Computed values

When the surface reaction MoI_ad → Mo_ad + I_ad on O/Mo(110) (O precoverage 8.0 atoms nm⁻²) (simulation cell of 1.12 nm² in the surface plane) is calculated with r2SCAN+rVV10//rev-vdW-DF2 (remark: the same calculation in rev-vdW-DF2 missed its lab check on clean surfaces' barriers; the layer rearranges into a higher form than its reference, and a lower one may exist; the barrier may be too high, as the path starts above the reactants' lowest state), the Ea from the adsorbed reactant is 1.05 eV and the Ea,rev (from separately adsorbed products) is 0.73 eV.
We ran optB88-vdW//rev-vdW-DF2 on the decomposition of surface-bound Ta(CH3)4Cl to surface-bound Ta(CH3)3Cl and CH3 on aluminum-terminated Al3Ta(110) (remark: the same calculation in rev-vdW-DF2 missed its lab check; the barrier may be too low, as DFT didn't follow the whole path) and found that its Ea from the adsorbed reactant is 0.03 eV.